Compound & Symmetry & System & Functional & Remark & Substitutional energy [eV] \\
\hline
Pd$_{5}$InGe & No. 123 & substitutional Zn impurity at the Pd site (ZnPd) (12-fold site), 1/20 substitution & HSE06 & - & -0.13 \\
Sr$_{5}$Mg & No. 155 & substitutional Zr impurity at the Sr site (ZrSr) (next to 3 Mg and 9 Sr), 1/20 substitution & r2SCAN & - & 2.25 \\
Na$_{3}$B$_{20}$ & No. 10 & substitutional F impurity at the B site (FB) (site 2 of 6), 1/40 substitution & r2SCAN & - & 0.68 \\
LaBiTe & No. 129 & substitutional Se impurity at the Te site (SeTe), 1/8 substitution & PBEsol & - & -0.48 \\
Ba$_{2}$Au$_{5}$Ag$_{5}$ & No. 47 & substitutional Ca impurity at the Ba site (CaBa) (next to 12 Ag and 6 Au), 1/4 substitution & SevenNet-0 (machine-learned potential) & - & 0.15 \\
Fe$_{5}$B$_{2}$Si & No. 69 & substitutional Ge impurity at the Si site (GeSi), 1/4 substitution & optB88-vdW & doubtful: it includes the strain energy of another functional's geometry & 0.92 \\
CdZn$_{3}$S$_{3}$Se & No. 28 & substitutional In impurity at the Cd site (InCd), 1/4 substitution & HSE06 & doubtful: it includes the strain energy of another functional's geometry & 1.64 \\
chalcopyrite AgInSe2 & I-42d & Na substituting for In, 1 in 8 & r2SCAN & - & 1.23 \\